DFT results

formula, symmetry, system, method, wavenumber of the lowest-lying optical phonon at the Brillouin zone centre (negative if imaginary) [cm⁻¹]
vacancy-ordered double perovskite cesium chlorostannate, -, "biaxial ε_∥ = -1%, (110) plane", PET-OMAD-S (machine-learned potential), 44.28
ordered PbS0.5Se0.5, "Pmmn, #59", fixed Sn2SSe cell, DFT (PBEsol), 35.46
1T-hafnium(IV) sulfide, "P-3m1, #164", "+2% strain along [11-20], no Poisson relaxation", PET-OMat-S+D3(BJ) (machine-learned potential), 139.1
Y2InN3, I4/mmm, -, PET-OMAD-S (machine-learned potential), 109.7
HgCdSeTe, "P3m1, #156", -, Stillinger-Weber (force field), 52.10
Pb2HfZrO6, "Fm-3m, #225", -, r2SCAN meta-GGA, -175.4
diarsenic triselenide, "C2/m, #12", "biaxial ε_∥ = -2%, (100) plane", PET-OMat-S+D3(BJ) (machine-learned potential), 53.64
LiAg2Sb, Fm-3m, -, r2SCAN meta-GGA, 77.94
lead manganite, "P63/mmc, #194", -, PET-OMat-S (machine-learned potential), -99.33
B4N3P, "Imm2, #44", -, PET-OMAD-S+D3(BJ) (machine-learned potential), -188.8
InTe, R3m, on the lattice of InSe, PBE+D3, 34.50
MgGeSi, "R3m, #160", -, PET-OMAD-S (machine-learned potential), 160.7